Sc8As3SeS4 (R-3m), I substituting for S (site 1 of 2), 1 in 8 by PBEsol => electronic DOS in a window of about ±0.4 eV centered on the Fermi energy 0.457 states/eV per atom
Sc2Mn3Al (R-3m) by HSE06 => electronic DOS in a window of about ±0.4 eV centered on the Fermi energy 0.532 states/eV per atom
Ti2WAl (P4/mmm), Ga substituting for Al, 1 in 8 by r2SCAN => electronic DOS in a window of about ±0.4 eV centered on the Fermi energy 0.600 states/eV per atom
Mo₄NiCuAl₁₀ (Pmmm, #47), Sn substitutional on Al (Sn_Al) (next to 6 Al, 2 Cu and 4 Mo), on 1 of 20 sublattice sites by HSE06 => electronic DOS in a window of about ±0.4 eV centered on the Fermi energy 0.167 states/eV per atom
Hf3B2Bi (P63/mmc), neutral N interstitial, 36-atom cell by TM => electronic DOS in a window of about ±0.4 eV centered on the Fermi energy 0.387 states/eV per atom
Ba2Pt5Ga4 (Fmmm), Al substituting for Ga, 1 in 12 by GAM => electronic DOS in a window of about ±0.4 eV centered on the Fermi energy 0.408 states/eV per atom
TiMoSn (I4/mmm, #139) by LDA => electronic DOS in a window of about ±0.4 eV centered on the Fermi energy 0.806 states/eV per atom
HfZr₂TaSe₈ (C2/m, #12), neutral Se vacancy (V_Se) (site 2 of 4), 24-atom supercell by PBEsol => electronic DOS in a window of about ±0.4 eV centered on the Fermi energy 0.502 states/eV per atom